| Compound | Space group | Case | Theory | A-band (¹S_0 → ³P_1) absorption energy E_A of trivalent bismuth [eV] |
|---|---|---|---|---|
| Hf1 O3 Rb2 | Pnma | - | r2SCAN with spin-orbit coupling, ΔSCF scaled to measurement | 3.15 |
| Li3ScBr6 | C2 | - | r2SCAN with spin-orbit coupling, ΔSCF scaled to measurement | 3.23 |
| Br6 Cs2 Li1 Sc1 | R-3m | ion: Bi3+ | r2SCAN with spin-orbit coupling, ΔSCF scaled to measurement | 3.26 |
| Cs2LiScCl6 | R-3m | - | r2SCAN with spin-orbit coupling, ΔSCF scaled to measurement | 3.74 |